[DFT (LDA)] Nb2CN (space group Cmc21), neutral Nb vacancy (VNb), 32-atom supercell: D(E) averaged from about 0.4 eV below to about 0.4 eV above E_F = 0.476 states/eV per atom
[SOGGA] TiPtNi3Si3 (space group Cmm2): D(E) averaged from about 0.4 eV below to about 0.4 eV above E_F = 0.525 states/eV per atom
[DFT (LDA)] Ti2NiAl3 (space group P63/mmc): D(E) averaged from about 0.4 eV below to about 0.4 eV above E_F = 1.032 states/eV per atom, highest spin magnetic moment among all atomic sites = 0.000 Bohr magnetons
[N12] Pd6NbSc (space group P4/mmm), Au substitutional on Pd (AuPd) (next to 4 Nb and 8 Pd), 1 in every 24 substituted: D(E) averaged from about 0.4 eV below to about 0.4 eV above E_F = 0.625 states/eV per atom
[rVV10] HfSe3 (space group P21/m), Au substitutional on Hf (AuHf), 1 in every 8 substituted: D(E) averaged from about 0.4 eV below to about 0.4 eV above E_F = 0.259 states/eV per atom
[vdW-DF-C09] PdAgTl2Cl6 (space group I4/m), Cd substituting for Tl, 1 in 6: D(E) averaged from about 0.4 eV below to about 0.4 eV above E_F = 0.244 states/eV per atom
[hybrid DFT (HSE06)] PdTe2 (space group P-3m1), S substituting for Te, 1 in 36: D(E) averaged from about 0.4 eV below to about 0.4 eV above E_F = 0.391 states/eV per atom
[DFT (r2SCAN)] Ni3Pt2 (space group R-3m): D(E) averaged from about 0.4 eV below to about 0.4 eV above E_F = 0.927 states/eV per atom, spin polarization around the Fermi energy = -63.06 %, highest spin magnetic moment among all atomic sites = 1.003 Bohr magnetons
[DFT (r2SCAN)] InNi4Ca2Sb3 (space group P-4m2), neutral Sb on the Ni site (SbNi) (site 2 of 3), 30-atom supercell: D(E) averaged from about 0.4 eV below to about 0.4 eV above E_F = 0.450 states/eV per atom
[DFT (r2SCAN)] Rh (space group Fm-3m) (remark: doubtful: the average over energy may be far from the value at the Fermi level itself, and can even change the other way): D(E) averaged from about 0.4 eV below to about 0.4 eV above E_F = 1.370 states/eV per atom
[hybrid DFT (HSE06)] BiAgLa2 (space group P4/mmm), Cd substitutional on Ag (CdAg), 1 in every 8 substituted: D(E) averaged from about 0.4 eV below to about 0.4 eV above E_F = 0.701 states/eV per atom
[DFT (r2SCAN)] Ni7Fe3Mn2 (space group F222), Pt substitutional on Ni (PtNi) (site 3 of 5), with 4.76% platinum: D(E) averaged from about 0.4 eV below to about 0.4 eV above E_F = 0.620 states/eV per atom, spin polarization around the Fermi energy = -51.03 %, net spin magnetisation per cell = 62.8 Bohr magnetons, highest spin magnetic moment among all atomic sites = 3.623 Bohr magnetons
[AM05] CuNiIrS4 (space group Imma), neutral Cu interstitial, 28-atom cell: D(E) averaged from about 0.4 eV below to about 0.4 eV above E_F = 0.486 states/eV per atom
[hybrid DFT (HSE06)] PtIr6Fe (space group P4/mmm): D(E) averaged from about 0.4 eV below to about 0.4 eV above E_F = 0.707 states/eV per atom, spin polarization around the Fermi energy = 4.35 %, highest spin magnetic moment among all atomic sites = 3.668 Bohr magnetons
[r²SCAN+D3(BJ)] Cu2TiSb (space group P4/mmm), As substitutional on Sb (AsSb), 1 in every 8 substituted: D(E) averaged from about 0.4 eV below to about 0.4 eV above E_F = 0.435 states/eV per atom
[rMS-RPBEl] BiLa2Te (space group I41/amd): D(E) averaged from about 0.4 eV below to about 0.4 eV above E_F = 0.495 states/eV per atom
[DFT (r2SCAN)] TaTiO4 (space group P21/c), neutral O vacancy (VO) (next to 1 Ta and 2 Ti), 36-atom supercell: D(E) averaged from about 0.4 eV below to about 0.4 eV above E_F = 0.265 states/eV per atom, spin polarization around the Fermi energy = 48.77 %, net spin magnetisation per cell = 3.991 Bohr magnetons, highest spin magnetic moment among all atomic sites = 0.705 Bohr magnetons
[DFT-PBEsol] ordered W0.875Mo0.125 (space group P-4m2), Mn substitutional on W (MnW) (site 3 of 3), with 7.14% manganese: D(E) averaged from about 0.4 eV below to about 0.4 eV above E_F = 0.579 states/eV per atom, spin polarization around the Fermi energy = 10.98 %, net spin magnetisation per cell = 1.044 Bohr magnetons, highest spin magnetic moment among all atomic sites = 1.214 Bohr magnetons
[DFT-PBEsol] In5PdY3 (space group P31m), neutral Pd interstitial (Pd_i), 27-atom supercell: D(E) averaged from about 0.4 eV below to about 0.4 eV above E_F = 0.357 states/eV per atom
[r²SCAN+D3(BJ)] Zn6Cu6Mg (space group P6/mmm): D(E) averaged from about 0.4 eV below to about 0.4 eV above E_F = 0.262 states/eV per atom
[hybrid DFT (HSE06)] AuPd2Pt (space group C2/m): D(E) averaged from about 0.4 eV below to about 0.4 eV above E_F = 0.847 states/eV per atom
[hybrid DFT (HSE06)] SnTi3C (space group Cmcm), neutral Sn vacancy (VSn), 30-atom supercell: D(E) averaged from about 0.4 eV below to about 0.4 eV above E_F = 0.518 states/eV per atom
[LDA+U] anti-ThCr2Si2-type BiLa2O2, Fe substitutional on Bi (FeBi), with 20% iron: D(E) averaged from about 0.4 eV below to about 0.4 eV above E_F = 0.387 states/eV per atom, spin polarization around the Fermi energy = -46.35 %, net spin magnetisation per cell = 3.088 Bohr magnetons, highest spin magnetic moment among all atomic sites = 3.478 Bohr magnetons
[DFT (r2SCAN)] InSr2 (space group P31m), Hg substitutional on In (HgIn) (6-fold site), 1 in every 9 substituted: D(E) averaged from about 0.4 eV below to about 0.4 eV above E_F = 0.871 states/eV per atom